| Formula | System | Method | Remark | log10 of the upper-bound first-order rate constant (s⁻¹) in the high-pressure limit at 200 °C | log10 of the upper-bound first-order rate constant (s⁻¹) in the high-pressure limit at 300 °C | log10 of the upper-bound first-order rate constant (s⁻¹) in the high-pressure limit at 400 °C |
|---|---|---|---|---|---|---|
| gas-phase reaction Co(CO)2(NO)(NCMe) → Co(CO)(NO)(NCMe) + CO | NCMe: acetonitrile | a collision-limit estimate on ωB97M-V//PBE0-D3(BJ) | not checked against measurements; the functionals disagree widely; spin-contaminated | 7.5 | 9.4 | 10.8 |
| gas-phase reaction Ti(NMe2)3(acac) → Ti(NMe2)2(acac) + NMe2 | acac: acetylacetonato | a collision-limit estimate on PBE0-D3(BJ) | not checked against measurements | -4.9 | -0.6 | 2.5 |